r2SCAN+rVV10//rev-vdW-DF2 predicts that PF on Rh(100) (remark: the same calculation in rev-vdW-DF2 missed its lab check) has an E_f [HF(g)/PH3(g)/H2(g) reference] of -3.89 eV. rev-vdW-DF2 gives CHCHNH2/NiSi(010) (Ni/Si-terminated, axis convention b < a < c) (remark: this method missed its lab check) an E_f [CH4(g)/NH3(g)/H2(g) reference] of 1.44 eV. HISS gives interstitial O near the interface of orthorhombic Hf0.5Zr0.5O2(100) on amorphous SiO2 (0.8 Å into the amorphous SiO2 from interface 2, bonded to 1 O + 1 Si at charge +2, bonded to 1 Hf + 2 Si at charge -2, Fermi level at the VBM of orthorhombic Hf0.5Zr0.5O2, against O2 molecules) (remark: one site in one model; includes a wider rearrangement of the stack; its rebonding leaves an atom further out short of a bond; not checked against measurements) a ΔE_f, charge state +2 of -3.41 eV. HSE06 gives a near-interfacial H_i defect in the SiO2-on-Si(001) structure (model #2) (1.2 Å into the Si from interface 1, bonded to 2 Si at charge +1, bonded to 1 O at charge -1, Fermi level at the VBM of Si, against H2 molecules) (remark: one site in one model; not checked against measurements) a ΔE_f, charge state +1 of 0.27 eV and a ΔE_f, charge state 0 of 0.82 eV.